Simulation summary

Al1 Co4 Nb1 (#216), uniaxial [001] strain of -0.75%
functional: SG4
DOS near E_F (about ±0.2 eV): 1.223 states/eV per atom
elastic strain energy: 0.505 meV per atom
σ (uniaxial, tension positive): -1.685 GPa

Al3 Li1 Ti2 (#65), fixed Ti₂ZnAl₃ cell
functional: PBEsol
DOS near E_F (about ±0.2 eV): 0.544 states/eV per atom
Drude ħω_p (rms average over x, y and z): 3.329 eV
product of resistivity and electron mean free path, averaged over directions: 16.62 10⁻¹⁶ Ω m²

Al1 C1 Nb1 Ti1 (#186)
functional: SCAN+rVV10
DOS near E_F (about ±0.2 eV): 0.337 states/eV per atom
total energy with respect to the P6̄m2 structure: 1.17 meV per atom

Mg1 Ta1 Zr2 (#65)
functional: BEEF-vdW
DOS near E_F (about ±0.2 eV): 1.024 states/eV per atom
mean magnitude of the group velocity on the Fermi surface: 2.777 10⁵ m/s

In2 Ni1 (#140), fixed IrIn₂ cell
functional: HSE06
DOS near E_F (about ±0.2 eV): 0.409 states/eV per atom

4H hexagonal Ag, uniaxial [112̄0] strain of -1.2%
functional: LDA
DOS near E_F (about ±0.2 eV): 0.266 states/eV per atom
mean magnitude of the group velocity on the Fermi surface: 13.69 10⁵ m/s
σ (uniaxial, tension positive): -1.168 GPa

In3 Sc3 Si2 Zn1 (#189)
functional: r2SCAN
DOS near E_F (about ±0.2 eV): 0.527 states/eV per atom

Co2PdPt5 (I4/mmm), -1.2% uniaxial strain along [001]
functional: r²SCAN+rVV10
DOS near E_F (about ±0.2 eV): 0.774 states/eV per atom
spin polarization near the Fermi level: -19.41 %
maximum spin magnetic moment on a single atom: 2.265 μB
σ (uniaxial, tension positive): -2.347 GPa

Hf1 Sb1 Ti1 (#129)
functional: r2SCAN
DOS near E_F (about ±0.2 eV): 0.581 states/eV per atom
Drude ħω_p (rms average over x, y and z): 3.679 eV
in-plane Drude plasma frequency: 4.146 eV
Drude plasma frequency for light polarized along c: 2.495 eV
product of resistivity and electron mean free path, averaged over directions: 16.01 10⁻¹⁶ Ω m²
ρ_0λ within the basal plane: 12.85 10⁻¹⁶ Ω m²

Hf2 Se1 Te5 Zr1 (#156)
functional: HISS+SOC
DOS near E_F (about ±0.2 eV): 0.108 states/eV per atom

Hf1 N1 Sc2 (#71)
functional: PBEsol
DOS near E_F (about ±0.2 eV): 0.812 states/eV per atom
mean magnitude of the group velocity on the Fermi surface: 2.843 10⁵ m/s

Cu2 Hg1 Pb1 S4 (#121), biaxial ε_∥ = +1%, (001) plane
functional: PBEsol
DOS near E_F (about ±0.2 eV): 0.292 states/eV per atom
elastic strain energy: 0.767 meV per atom
average in-plane stress (tensile positive): 0.576 GPa

Fe2P-type Pd₂Ge
functional: SOGGA11
DOS near E_F (about ±0.2 eV): 0.262 states/eV per atom

Pd1 Pt1 Ru1 V1 (#47)
functional: TM
DOS near E_F (about ±0.2 eV): 0.964 states/eV per atom
mean magnitude of the group velocity on the Fermi surface: 2.997 10⁵ m/s

TaMnTe4 (P2/m)
functional: LDA
DOS near E_F (about ±0.2 eV): 0.669 states/eV per atom
spin polarization near the Fermi level: 1.83 %
maximum spin magnetic moment on a single atom: 3.244 μB

Cd1 Ni2 Si2 (#139)
functional: WC
DOS near E_F (about ±0.2 eV): 0.492 states/eV per atom